First-principles data

Task: estimate the r2SCAN result for the Sc5Si3(0001) surface [P6_3/mcm] (remark: on (0001), C next to Sc, H to Sc and Si).
Answer: r2SCAN CH4* dissociation barrier 0.97 eV, activation barrier Ea for dissociative adsorption of CH4(g) calculated with the r2SCAN functional 0.61 eV and ETS for CH4 dissociation in r2SCAN 0.61 eV

Q: What does r2SCAN give for the Lu20Pa3HfZrAl15C32(0 0 1) surface [Cm] (remark: on the ZrAl7 side of (001), C next to Zr, H to C and Zr)?
A: The r2SCAN CH4* dissociation barrier is 1.02 eV, the activation barrier Ea for dissociative adsorption of CH4(g) calculated with the r2SCAN functional is 0.66 eV and the ETS for CH4 dissociation in r2SCAN is 0.66 eV.

Q: What does r2SCAN give for the ScRhZrRuTe2(11-20) surface [R3m] (remark: on (11−20), C next to Ru and Zr, H to Ru)?
A: The r2SCAN CH4* dissociation barrier is 0.51 eV, the activation barrier Ea for dissociative adsorption of CH4(g) calculated with the r2SCAN functional is 0.26 eV and the ETS for CH4 dissociation in r2SCAN is 0.26 eV.

Task: estimate the r2SCAN result for the Y3Zr2Sn2Sb(0 0 1) surface [P4/nmm] (remark: on (001), C next to Y, H to Sb and Y).
Answer: r2SCAN CH4* dissociation barrier 2.17 eV, activation barrier Ea for dissociative adsorption of CH4(g) calculated with the r2SCAN functional 2.02 eV, DFT-r2SCAN energy of side-by-side CH4 dissociation products 1.95 eV and ETS for CH4 dissociation in r2SCAN 2.02 eV

Q: What does r2SCAN give for the (100) surface of BiIn2Te4 [I4/m] (remark: on (100), C next to Bi, H to Te)?
A: The r2SCAN CH4* dissociation barrier is 1.91 eV, the activation barrier Ea for dissociative adsorption of CH4(g) calculated with the r2SCAN functional is 1.8 eV, the DFT-r2SCAN energy of side-by-side CH4 dissociation products is 1.08 eV and the ETS for CH4 dissociation in r2SCAN is 1.80 eV.

Task: estimate the r2SCAN result for the Ba2Mg2Bi3(1 0 0) surface [C2/m] (remark: on (100), C next to Ba, H to Ba and Bi).
Answer: r2SCAN CH4* dissociation barrier 1.85 eV, activation barrier Ea for dissociative adsorption of CH4(g) calculated with the r2SCAN functional 1.69 eV and ETS for CH4 dissociation in r2SCAN 1.69 eV

Task: estimate the r2SCAN result for the Mg6Cr2RhV9O24(0 1 1) surface [C2/m] (remark: on (011), next to Rh).
Answer: r2SCAN CH4* dissociation barrier 0.22 eV, ETS for CH4 dissociation in r2SCAN -0.35 eV and DFT-r2SCAN energy of side-by-side CH4 dissociation products -0.73 eV

Q: What does r2SCAN give for the (01-15) surface of BaAc2O4 [R-3m] (remark: on (01−15), C next to Ac and Ba, H to Ac, Ba and O)?
A: The r2SCAN CH4* dissociation barrier is 0.66 eV, the activation barrier Ea for dissociative adsorption of CH4(g) calculated with the r2SCAN functional is 0.51 eV and the ETS for CH4 dissociation in r2SCAN is 0.51 eV.

Q: What does r2SCAN give for the Sc3Hf2Sn3(0 1 1) surface [Pnma] (remark: on (011), next to Hf and Sc)?
A: The r2SCAN CH4* dissociation barrier is 0.67 eV, the activation barrier Ea for dissociative adsorption of CH4(g) calculated with the r2SCAN functional is 0.41 eV and the ETS for CH4 dissociation in r2SCAN is 0.41 eV.

Task: estimate the r2SCAN result for the (111) surface of TaNiB [Cmcm] (remark: on (111), C next to Ta, H to B and Ta).
Answer: r2SCAN CH4* dissociation barrier 0.77 eV, activation barrier Ea for dissociative adsorption of CH4(g) calculated with the r2SCAN functional 0.47 eV, DFT-r2SCAN energy of side-by-side CH4 dissociation products -0.24 eV and ETS for CH4 dissociation in r2SCAN 0.47 eV

Q: What does r2SCAN give for the TaNbIr(0 0 1) surface [Cmm2] (remark: on the second side of (001), next to Nb)?
A: The r2SCAN CH4* dissociation barrier is 0.46 eV, the activation barrier Ea for dissociative adsorption of CH4(g) calculated with the r2SCAN functional is 0.19 eV and the ETS for CH4 dissociation in r2SCAN is 0.19 eV.

Q: What does r2SCAN give for the (010) surface of Ag2HgSnTe3S [Cm] (remark: on (010), C next to Ag, H to Ag and Te)?
A: The r2SCAN CH4* dissociation barrier is 2.21 eV, the activation barrier Ea for dissociative adsorption of CH4(g) calculated with the r2SCAN functional is 2.1 eV and the ETS for CH4 dissociation in r2SCAN is 2.10 eV.

Q: What does r2SCAN give for the Sc2CoGa(0 0 1) surface [Amm2] (remark: on the second side of (001), C next to Sc, H to Co and Sc)?
A: The r2SCAN CH4* dissociation barrier is 0.58 eV, the activation barrier Ea for dissociative adsorption of CH4(g) calculated with the r2SCAN functional is 0.44 eV and the ETS for CH4 dissociation in r2SCAN is 0.44 eV.

Q: What does r2SCAN give for the (110) surface of Ga7AlSb8 [F-43m] (remark: on the Ga3AlSb4 side of (110), C next to Al, H to Al and Sb)?
A: The r2SCAN CH4* dissociation barrier is 1.52 eV, the activation barrier Ea for dissociative adsorption of CH4(g) calculated with the r2SCAN functional is 1.44 eV, the DFT-r2SCAN energy of side-by-side CH4 dissociation products is 0.49 eV and the ETS for CH4 dissociation in r2SCAN is 1.44 eV.

Task: estimate the r2SCAN result for the Y2RuIr(1 1 0) surface [Fm-3m] (remark: on (110), C next to Ru and Y, H to Ru).
Answer: r2SCAN CH4* dissociation barrier 0.12 eV and ETS for CH4 dissociation in r2SCAN -0.13 eV

Q: What does r2SCAN give for the CaNb3O6(1 0 1) surface [Immm] (remark: on (101), C next to Nb, H to O)?
A: The r2SCAN CH4* dissociation barrier is 1.61 eV, the activation barrier Ea for dissociative adsorption of CH4(g) calculated with the r2SCAN functional is 1.47 eV, the DFT-r2SCAN energy of side-by-side CH4 dissociation products is 1.10 eV and the ETS for CH4 dissociation in r2SCAN is 1.47 eV.